Dy-Pt-Ga compound DyPtGa [Pnma] / PBEsol / calculated band gap Eg: 0.00 eV